First-principles data

crystal  space group  system  method  remark  average DOS within approximately ±0.2 eV of the Fermi level [states/eV per atom]
Sc3Rh2Al  P4/mmm  (110) surface, 4.6 Å film  r2SCAN  doubtful  0.667